Simulation summary

MnAu2 (I4/mmm, No. 139); r²SCAN+SOC; density of states within about 0.2 eV of the Fermi level: 0.327 states/eV per atom; largest spin moment on one atom: 4.114 μB; largest orbital moment on one atom, in size: 0.011 μB [observed: ordered moment 3 μB (CaC2 type, for Mn)]
GaAlNBi (Pmn21, No. 31); rev-vdW-DF2; density of states within about 0.2 eV of the Fermi level: 0.313 states/eV per atom
Ta8Si (I4/mmm, No. 139); r²SCAN+SOC; density of states within about 0.2 eV of the Fermi level: 0.828 states/eV per atom
ZnIn2N (Cmcm, No. 63), +3% axial strain along [100] at fixed cross-section; N12; density of states within about 0.2 eV of the Fermi level: 0.232 states/eV per atom
AlCu4Co2 (C2/m, No. 12); TM; density of states within about 0.2 eV of the Fermi level: 0.652 states/eV per atom; spin polarisation near the Fermi level: -34.47 %; largest spin moment on one atom: 1.135 μB
PtCu3Al4 (Im-3m); WC; density of states within about 0.2 eV of the Fermi level: 0.211 states/eV per atom
Ni2Se3 (R-3m, No. 166); vdW-DF3-opt1; density of states within about 0.2 eV of the Fermi level: 0.482 states/eV per atom
WAlO4 (Cmmm), -1.5% uniaxial strain along [010]; vdW-DF-cx; density of states within about 0.2 eV of the Fermi level: 0.215 states/eV per atom
δ′-NbN (P63/mmc), at 1.5 GPa, started as NiAs type; rSCAN; density of states within about 0.2 eV of the Fermi level: 0.286 states/eV per atom; mean Fermi velocity: 4.730 10⁵ m/s
Al6Zn2Fe (P-62m, No. 189), -0.5% (0001) biaxial strain; rMS-RPBEl; density of states within about 0.2 eV of the Fermi level: 0.394 states/eV per atom
Tl2InBi3 (P4/mmm); r²SCAN+D4; density of states within about 0.2 eV of the Fermi level: 0.445 states/eV per atom
VZrSi (P-62m, No. 189); optB86b-vdW+SOC; density of states within about 0.2 eV of the Fermi level: 1.016 states/eV per atom; largest spin moment on one atom: 0.597 μB; largest orbital moment on one atom, in size: 0.054 μB
Cu3FeNb4 (P4/mmm, No. 123); DFT-PBEsol; density of states within about 0.2 eV of the Fermi level: 1.013 states/eV per atom; shear modulus (Hill average): 54.77 GPa; Young's modulus (Hill average): 149.6 GPa; elastic constant C11: 250.5 GPa; elastic constant C12: 138.5 GPa; elastic constant C13: 161.9 GPa
Sc2Ti6N (Fm-3m), +3% uniaxial strain along [001], other dimensions held; DFT-PBEsol; density of states within about 0.2 eV of the Fermi level: 1.414 states/eV per atom; energy relative to the unstrained cell: 5.808 meV/atom; uniaxial stress, positive in tension: 3.468 GPa
Zn2IrY3 (P4/mmm, No. 123); DFT (LDA); density of states within about 0.2 eV of the Fermi level: 0.729 states/eV per atom
Nb4LiAlC2 (P-6m2); optB88-vdW; density of states within about 0.2 eV of the Fermi level: 0.574 states/eV per atom
Sn3S2Te4 (P3m1, No. 156); rev-vdW-DF2; density of states within about 0.2 eV of the Fermi level: 0.427 states/eV per atom
Zr5Te4 (I4/m, No. 87), +1.6% (001) biaxial strain; DFT (r2SCAN); density of states within about 0.2 eV of the Fermi level: 0.626 states/eV per atom; energy relative to the unstrained cell: 5.123 meV/atom; mean in-plane stress, positive in tension: 1.904 GPa
Ge3C2 (I-4m2, No. 119), pressure: 2 GPa; rev-vdW-DF2; density of states within about 0.2 eV of the Fermi level: 0.313 states/eV per atom
Fe7Ge (I4/mmm, No. 139); DFT (r2SCAN); density of states within about 0.2 eV of the Fermi level: 0.566 states/eV per atom; spin polarisation near the Fermi level: -41.05 %; largest spin moment on one atom: 2.906 μB
PdCo4Mn (P2/m, No. 10); DFT-PBEsol; density of states within about 0.2 eV of the Fermi level: 0.914 states/eV per atom; spin polarisation near the Fermi level: -44.01 %; largest spin moment on one atom: 3.048 μB
Ni3TiSiGe (P-6m2, No. 187); PBEsol+SOC; density of states within about 0.2 eV of the Fermi level: 0.718 states/eV per atom
Sn4CuPt3Ba2 (P-4m2, No. 115), pressure: 0.5 GPa; DFT-PBEsol; density of states within about 0.2 eV of the Fermi level: 0.503 states/eV per atom
Ru3IrZr2 (R-3m, No. 166), -0.75% (0001) biaxial strain; DFT (LDA) (remark: doubtful: the average over energy may be far from the value at the Fermi level itself, and can even change the other way); density of states within about 0.2 eV of the Fermi level: 1.103 states/eV per atom
Al6CuRu2 (C2/m, No. 12); SCAN; density of states within about 0.2 eV of the Fermi level: 0.189 states/eV per atom
Ge6SiC (P3m1, No. 156); hybrid DFT (HSE06); density of states within about 0.2 eV of the Fermi level: 0.045 states/eV per atom
W2IrCo2Si4 (P3m1); TASK; density of states within about 0.2 eV of the Fermi level: 0.586 states/eV per atom
HfPdGa (P-62m); LDA (VWN) (remark: doubtful); density of states within about 0.2 eV of the Fermi level: 0.365 states/eV per atom
Zr3O (R-3c), +1% biaxial strain in the (11-20) plane; hybrid DFT (HSE06); density of states within about 0.2 eV of the Fermi level: 0.261 states/eV per atom; energy relative to the unstrained cell: 2.700 meV/atom; mean in-plane stress, positive in tension: 2.362 GPa
trinickel aluminide (Cmmm, No. 65); PBEsol+SOC; density of states within about 0.2 eV of the Fermi level: 0.900 states/eV per atom
Mg2PdO3 (Immm); DFT-PBEsol; density of states within about 0.2 eV of the Fermi level: 0.617 states/eV per atom
TaSi3C4 (Amm2, No. 38); DFT-PBEsol; density of states within about 0.2 eV of the Fermi level: 0.266 states/eV per atom